[r2SCAN meta-GGA] TaCu₂Zn₃(110) surface [P4/mmm, no. 123], film thickness 8.0 Å: density of states N(E) averaged over approximately E_F ± 0.2 eV = 0.448 states/eV per atom
[DFT-LDA] ordered In₀.₅Al₀.₃₇₅Ga₀.₁₂₅S₀.₇₅Se₀.₂₅, two-dimensional crystal (remark: doubtful): valence band maximum below the vacuum level = 6.48 eV